Computed values

| formula | symmetry | case | theory | remark | formation energy E_f [eV] |
|---|---|---|---|---|---|
| rock-salt HfN | Fm-3m | neutral N monovacancy (VN), 32-atom supercell, N-rich conditions | PET-MAD-S 1.6 (machine-learned potential) | - | 3.25 |
| trigonal ordered In0.5Al0.5As0.5Sb0.5 | P3m1 | neutral As monovacancy (VAs), 36-atom supercell, referenced to the pure elements | PET-MAD-S 1.6 (machine-learned potential) | - | 2.88 |
| trigonal GaAl2P2Sb | P3m1 | neutral Ga monovacancy (VGa), 24-atom supercell, referenced to the pure elements | PBE+D3(BJ) | doubtful: it includes the strain energy of another functional's geometry | 3.34 |
| tetragonal RuNiAl2 | P4/mmm | neutral Al antisite on the Ru site (AlRu), 32-atom supercell, referenced to the pure elements | MACE-MPA-0 (machine-learned potential) | - | 1.56 |
| SnSi3Ge4 | P3m1 | neutral F interstitial, 32-atom cell, from the pure elements | DFT (PBE) | doubtful: it includes the strain energy of another functional's geometry | -2.62 |
| orthorhombic AgCd2AlTe4 | Pmm2 | neutral Te antisite on the Cd site (TeCd), 32-atom supercell, referenced to the pure elements | DFT (PBE) | doubtful: it includes the strain energy of another functional's geometry | 1.80 |
| tetragonal CuBiOTe | P4/nmm | neutral O monovacancy (VO), 32-atom supercell, referenced to the pure elements | DFT (PBEsol) | - | 3.12 |
| cubic Pt | Fm-3m | neutral interstitial H (H(i)), 27-atom supercell, referenced to the pure elements | RPBE | doubtful: it includes the strain energy of another functional's geometry | 0.77 |
| tetragonal SiC | I-4m2 | neutral interstitial Li (Li(i)), Si-rich chemical potentials, 32 atoms per supercell, biaxial ε∥ = +1% in (001) | WC | doubtful: it includes the strain energy of another functional's geometry | 1.74 |
| Pb5Sn2S4Se3 | C2 | neutral H interstitial, 28-atom cell, from the pure elements | r²SCAN+rVV10 | doubtful: it includes the strain energy of another functional's geometry | 1.49 |
| rhombohedral ScInO3 | R32 | neutral Sc self-interstitial (Sc(i)), 40-atom supercell, referenced to the pure elements | DFT-LDA | doubtful: it includes the strain energy of another functional's geometry | 0.06 |
| tetragonal ordered Hf0.5Zr0.5N | P4/mmm | neutral Zr monovacancy (VZr), referenced to the elemental phases, 32 atoms per supercell, biaxial ε∥ = +1% in (001) | MACE-MPA-0 (machine-learned potential) | - | 2.45 |
| hexagonal Li3Mg3Hg2 | P-6m2 | neutral Li monovacancy (VLi), 24-atom supercell, referenced to the pure elements | MACE-MPA-0 (machine-learned potential) | - | 0.79 |
| monoclinic ordered Ta0.75Nb0.25NO | Cm | neutral Ta self-interstitial (Ta(i)), 36-atom supercell, referenced to the pure elements | MACE-MPA-0 (machine-learned potential) | - | 0.38 |
| cubic Ru3Sb | Pm-3m | neutral Sb antisite on the Ru site (SbRu), 32-atom supercell, Sb-rich conditions | DFT (PBE) | doubtful: it includes the strain energy of another functional's geometry | 1.32 |
| tetragonal ZrSi5N8 | I-4 | neutral Zr antisite on the Si site (ZrSi) (site 2 of 2), 28-atom supercell, referenced to the pure elements | SevenNet-l3i5 (machine-learned potential) | - | -1.76 |